DFT-r2SCAN gives a recoiling Al atom in AlSb (F-43m) (bonded to 4 Sb, 144-atom cell at 0 K, kicked about 3° off [-1-1-1], 68° from pointing at a bonded neighbour, on a line that passes 2.3 Å from the Sb atom 4.6 Å ahead, one trajectory after a recoil of 24.8 eV) (remark: not checked against measurements; may depend on the cell's size, as an interstitial ended nearer an image of its vacancy; run without spin, though a magnetic state lies lower) a stored defect energy after relaxation of 4.77 eV.

RPBE on r²SCAN geometries predicts that a primary knock-on carbon atom in silicon carbide (P6$_{3}$mc, no. 186) (4H, one of the inequivalent sites, 4 bonds to Si, 192-atom cell, T = 0 K, recoil ~3° off [000$\bar{1}$], 3° off the vector to a bonded neighbor, impact parameter b = 0.1 Å for Si lying 1.9 Å ahead, E$_{PKA}$ = 97.2 eV, single run) (remark: not checked against measurements; run without spin, though a magnetic state lies lower) has a stored defect energy after relaxation of 16.60 eV.

r²SCAN molecular dynamics gives a recoiling W atom in WS2 (2H polytype, bonded to 6 S, 150-atom cell at 0 K, at r2SCAN+rVV10's lattice, kicked along [-1 0.73 0.27 -0.02], 55° from pointing at a bonded neighbour, on a line that passes 0.8 Å from the W atom 3.1 Å ahead) (remark: not checked against measurements) a stored energy of the relaxed damage for a recoil energy of 51.4 eV of 13.58 eV.

PBEsol on r²SCAN geometries gives a primary knock-on oxygen atom in IGZO (layered Ga/Zn-ordered structure (b < a < c), 1 Ga + 3 In bonded neighbours, 182-atom box, T = 0 K, kick tilted about 3° from [$\bar{1}$00], 28° off the nearest bond direction, miss distance 1.1 Å to the In atom 2.0 Å ahead, single 22.6 eV run) (remark: not checked against measurements; may depend on the k-points and the cell's size) a stored defect energy after relaxation of 4.49 eV.

PBEsol on r²SCAN geometries predicts that a primary knock-on gallium atom in indium gallium arsenide (InGaAs$_{2}$) (CuAu ordering of the zinc blende lattice, 4-fold coordinated by As, 144-atom cell, 0 K, [0.79 -1 -0.08] recoil 30° away from the closest bond, line 0.6 Å from the Ga atom 4.1 Å ahead, one 13.1 eV event) (remark: not checked against measurements) has a stored defect energy after relaxation of 3.92 eV.

HSE06 on r²SCAN geometries gives a primary knock-on oxygen atom in disilicon dinitride oxide (sinoite (c < b < a), bonded to 2 Si, 200-atom model, 0 K, kick ~3° from a bond line, into that neighbour, 3° from aiming at a bonded neighbour, 84° off c, trajectory line 0.1 Å from the Si atom 1.6 Å ahead, 51.4 eV knock-on, one trajectory) (remark: not checked against measurements) a stored defect energy after relaxation of 21.34 eV.

HSE06 on r²SCAN geometries predicts that a primary knock-on oxygen atom in magnesium oxide (Fm$\bar{3}$m, no. 225) (one simulation of a primary knock-on atom with 6 bonds to magnesium, 0 K cell of 184 atoms, launched with 42.8 eV roughly 3° off [211] and 33° from head-on toward a bonded neighbor, launch line passing 1.1 Å from the magnesium atom 1.8 Å ahead) (remark: not checked against measurements) has a stored defect energy after relaxation of 9.73 eV.

RPBE on r²SCAN geometries predicts that a primary knock-on indium atom in indium phosphide (F$\bar{4}$3m, no. 216) (one simulation of a primary knock-on atom with 4 bonds to phosphorus, 0 K cell of 144 atoms, launched with 10.9 eV roughly 3° off [$\bar{1}$$\bar{1}$$\bar{1}$] and 68° from head-on toward a bonded neighbor, launch line passing 2.2 Å from the phosphorus atom 4.4 Å ahead) (remark: not checked against measurements) has a stored defect energy after relaxation of 4.85 eV.